First-principles data

YSi3 (I4/mmm) by mBEEF => density of states N(E) averaged over approximately EF ± 0.4 eV 0.335 states/eV per atom
Ta4AlC3 MAX phase by vdW-DF3-opt2 => density of states N(E) averaged over approximately EF ± 0.4 eV 0.311 states/eV per atom